Simulation summary

We ran transition-state theory on r2SCAN+rVV10 on the reaction [C4H3S]* + Mo(CO)6 → [C4H3S]Mo(CO)5* + CO at a full inhibitor layer of thiophene (bound by thiophene → C4H3S* + ½ H2; 3.9 per nm²) on clean TiN(100) (1.78 nm² surface unit cell, gas-phase pressure of 10 Pa) (remark: not checked against measurements; its electronic state is in doubt; other bonds change too; with estimated vibrations) and found that its log10 of net reaction events per site per second at 150 °C, disregarding competing reactions is -9.3, its log10 of net reaction events per site per second at 250 °C, disregarding competing reactions is -7.9 and its log10 of net reaction events per site per second at 350 °C, disregarding competing reactions is -6.9.
When MoO2Cl2 adsorbed on a full inhibitor layer of aniline (bound by aniline → C6H6N* + ½ H2; 3.7 per nm²), less one molecule per cell, on bare copper(110) (surface cell area 1.08 nm²) is calculated with r2SCAN+rVV10, the shortest Mo–Cu distance between the molecule and the surface (Mo in the molecule, Cu in the surface) is 2.69 Å, the shortest O–Cu distance between the molecule and the surface (O in the molecule, Cu in the surface) is 1.90 Å, the shortest Cl–Cu distance between the molecule and the surface (Cl in the molecule, Cu in the surface) is 2.23 Å, the Mo height of the precursor above the pristine layer's top heavy atom is -3.2 Å and the total Bader charge of the adsorbed molecule is -1.06 e.
When the reaction [C6H7N]* + MoCl5 → [C6H7N]·MoCl5 at a full inhibitor layer of aniline (bound by aniline → aniline*; 0.9 per nm²) on non-crystalline Al2O3 with an areal fluorine density of 7.2 atoms nm⁻² (1.11 nm² surface unit cell, gas-phase pressure of 10 Pa) is calculated with transition-state theory on HSE06-D3(BJ)//r2SCAN+rVV10 (remark: not checked against measurements; one patch of a glass that a learned potential made; the slab has a lower form; with estimated vibrations), the log10 of net reaction events per site per second at 250 °C, disregarding competing reactions is -5.2, the log10 of net reaction events per site per second at 400 °C, disregarding competing reactions is -3.4 and the log10 of net reaction events per site per second at 550 °C, disregarding competing reactions is -3.0.
We ran transition-state theory on HSE06-D3(BJ)//r2SCAN+rVV10 on the reaction O-[C3H9Si]* + Mn(iPr-amd)2 → O-Mn(iPr-amd)* + [C3H9Si]iPr-amd (Mn(iPr-amd)2 = bis(N,N'-diisopropylacetamidinato)manganese) at a full inhibitor layer of (dimethylamino)trimethylsilane (bound by SiMe3(NMe2) + H* → SiC3H9* + C2H7N; 2.8 per nm²) on amorphous SiO2 with 4.1 OH/nm² (1.45 nm² surface unit cell, gas-phase pressure of 10 Pa) (remark: not checked against measurements; a higher saddle may lie on the way; an unconfirmed saddle; one patch of a glass that a learned potential made; the slab has a lower form; with estimated vibrations) and found that its decadic logarithm of the rate coefficient in s⁻¹ for reaction out of the adsorbed state at 250 °C is -26.5.